Formula  Space group  Case  Functional  Seebeck coefficient with 10¹⁹ electrons per cm³ at 600 K from the bands alone [μV/K]  Seebeck coefficient with 10¹⁹ holes per cm³ at 600 K from the bands alone [μV/K]
K3Au3Sb2 (potassium gold antimonide)  #166  temperature: 600, doping: 19  a constant relaxation time in r2SCAN with spin-orbit coupling  -290  352
Cs3Ag3As2 (cesium silver arsenide)  #166  temperature: 600, doping: 19  a constant relaxation time in PBEsol  -381  523